Melting point: calculated and measured

### chalcopyrite ZnGeAs2
| source | value | notes |
|---|---|---|
| PBEsol | 861.6 K | calculated |
| measured | 875 °C, or 1148 K | chalcopyrite |
| measured | 1150 K | approximate |
| measured | 850 °C, or 1123 K | - |

### rock-salt PbSe (Fm-3m)
| source | value | notes |
|---|---|---|
| r2SCAN | 1304 K | calculated |
| PBEsol | 1274 K | calculated |
| measured | 1062 °C, or 1335 K | rocksalt |
| measured | 1081 °C, or 1354 K | cubic |

### černýite (Cu2CdSnS4)
| source | value | notes |
|---|---|---|
| PBEsol | 901.1 K | calculated |
| measured | 905 °C, or 1178 K | incongruent |
| measured | 920 °C, or 1193 K | incongruent |

### L12 Pd3Sn (Pm-3m)
| source | value | notes |
|---|---|---|
| PBEsol | 1522 K | calculated |
| measured | 1601 K | - |